Simulation summary

InGaZnO4 with an amorphous structure, In atom (bonded to 5 O; 2.92 Å from the defect) at interstitial H (charge +1; as a hydroxyl; nearest metals Zn at 2.4 Å, Ga at 2.5 Å, In at 2.8 Å, In at 2.9 Å and Zn at 2.9 Å) by r2SCAN meta-GGA (remark: such values missed their lab check, which had only other elements; a learned potential made the glass; includes a lasting rearrangement of the glass) → quadrupole coupling C_Q of ¹¹⁵In 301 MHz, field-gradient asymmetry η 0.54